r²SCAN run on divanadium nitride (space group P3̄1m), B in an interstitial position, boron in its most stable position, adjacent to 6 V and 1 N, with off-site displacement of host N finished: vibrational energy ħω of B in the fixed host (lowest of three modes) = 88 meV, vibrational energy ħω of B in the fixed host (middle of three modes) = 88 meV, vibrational energy ħω of B in the fixed host (highest of three modes) = 88 meV
r²SCAN run on cobalt monosilicide (space group P2₁3), B bound to the Si vacancy, B coordinated by 7 Co and 6 Si finished: vibrational energy ħω of B in the fixed host (lowest of three modes) = 31 meV, vibrational energy ħω of B in the fixed host (middle of three modes) = 31 meV, vibrational energy ħω of B in the fixed host (highest of three modes) = 47 meV
r²SCAN run on vanadium aluminum carbide (space group P6₃/mmc), B bound to the Al vacancy, B coordinated by 6 V and 6 Al finished: vibrational energy ħω of B in the fixed host (lowest of three modes) = 12 meV, vibrational energy ħω of B in the fixed host (middle of three modes) = 12 meV, vibrational energy ħω of B in the fixed host (highest of three modes) = 33 meV
r²SCAN run on ruthenium dioxide (space group P4₂/mnm), migration of the B interstitial, rate-limiting saddle for three-dimensional diffusion, B bonded to 4 O, with host Ru atoms pushed off their ideal sites (remark: run without spin, though r2SCAN would give the crystal moments) finished: vibrational energy ħω of B in the fixed host (lower of two modes across the path) = 89 meV, vibrational energy ħω of B in the fixed host (higher of two modes across the path) = 110 meV